Task: estimate the ωB97M-V/SMD//B3LYP-D4 with 12 explicit outer waters result for the aqueous equilibrium [Fe(H2O)6]³⁺ + C6H5O3⁻ ⇌ [Fe(C6H5O3)(H2O)4]²⁺ + 2 H2O (ligand, in any protonation state: maltolate) (remark: this method missed its lab check; the method's mean absolute error on like measurements is 1.8 log units).
Answer: log stability constant (log₁₀ K) at 25 °C 14.3 and standard reaction free energy ΔG° at 25 °C -81.5 kJ mol⁻¹